DFT results

Q: What does B2GP-PLYP-D3(BJ)//ωB97X-D3(BJ) give for the reaction CrI₃(g) → CrI₂(g) + I(g) (remark: not checked against measurements; includes a large, rough spin-orbit shift; spin-contaminated)?
A: The bond dissociation energy at 0 K is 1.78 eV.

Task: estimate the r2SCAN-D4//ωB97X-D3(BJ) result for the gas-phase dissociation SeH(vinyl) → Se(vinyl) + H (remark: not checked against measurements).
Answer: bond dissociation energy at 0 K 3.02 eV

Q: What does r2SCAN-D4//ωB97X-D3(BJ) give for the reaction SiCl(OH)₂(g) → Si(OH)₂(g) + Cl(g) (remark: not checked against measurements)?
A: The bond dissociation energy at 0 K is 3.05 eV.

Task: estimate the PBE0-D3(BJ)//ωB97X-D3(BJ) result for the reaction AlCl₂(NC₄H₈)(g) → AlCl(NC₄H₈)(g) + Cl(g) (ligand: pyrrolidino) (remark: not checked against measurements).
Answer: bond dissociation energy at 0 K 4.97 eV